According to DFT (r2SCAN), a Ga atom (neighbours O at 1.79, 1.89 and 1.96 Å; H at 1.61 Å; nearest metal Zn at 2.68 Å; 1.61 Å from the defect) at interstitial H (charge -1; as H on metal; nearest metals Ga at 1.6 Å, Zn at 1.7 Å, In at 2.9 Å, Zn at 3.0 Å and Zn at 3.5 Å) in amorphous InGaZnO4 (remark: such values missed their lab check; a learned potential made the glass; usually not the lowest form at this charge; includes a lasting rearrangement of the glass; the sign means little, as η is near 1) has a ⁷¹Ga quadrupolar coupling constant C_Q of 26.2 MHz and an EFG tensor asymmetry of 0.90.